α-cristobalite SiO₂(101) with 4.9 single Si-OH groups per nm², reaction O-H* + ZrCp(NMe2)3 → O-Zr(C5H5)(NMe2)2* + HNMe2 (first ligand exchange), 1.63 nm² surface cell by r2SCAN+rVV10 (remark: this method missed its lab check on barriers; a barrierless path may exist; a higher saddle may lie on the way; the saddle covers only a later part of the step; the saddle covers only part of the step) → reverse barrier from the adsorbed products 0.35 eV
Ge(111):H with one H per top Ge, etch step (*Ge)SiI3 + I(g) → *Ge• + SiI4(g) (I• breaking the last Si-Ge back bond, from the Si side), 1.25 nm² surface cell by RPBE//r2SCAN+rVV10 (remark: r2SCAN+rVV10 missed its lab check on barriers; a barrierless path may exist; its electronic state is in doubt; semilocal DFT tends to lower or remove radicals' barriers) → reverse barrier from the adsorbed products 1.57 eV
hydroxylated α-Al₂O₃(0001) with 15.3 bridging OH/nm², reaction O-H* + Ga2Cl6 → O-Ga2Cl5* + HCl (first ligand exchange), 1.37 nm² surface cell by HSE06-D3(BJ)//r2SCAN+rVV10 (remark: r2SCAN+rVV10 missed its lab check on barriers; a barrierless path may exist; a higher saddle may lie on the way; other bonds change too) → reverse barrier from the adsorbed products 0.56 eV
As DB (AsGaIn back-bonded) near Al₂O₃/In₀.₅Ga₀.₅As(001) with As termination, 1.4 Å into the In0.5Ga0.5As from interface 2, the lower As-terminated (001) face of In0.5Ga0.5As against Al2O3, total charge 0, reaction: among the atoms of As-Cl + H2O, a step that breaks As-Cl, Al-O, Al-O and O-H and forms As-O, O-H, O-Al, Al-Cl and Al-O by hybrid DFT (HSE06) (remark: one path at one site in one model; a more direct path may be much lower; an end point may not be fully relaxed; the climb out of an intermediate well exceeds this barrier; more than one step, with one saddle converged; not checked against measurements) → back-reaction barrier, E_b,rev 0.48 eV